Calculated properties

IrNi3 (C2/m) by r²SCAN -> number of 3d electrons per nickel atom in filled states 8.8, mean energy of the filled nickel 3d states measured from the Fermi level -2.24 eV, number of 5d electrons per iridium atom in filled states 8.0, mean energy of the filled iridium 5d states measured from the Fermi level -3.71 eV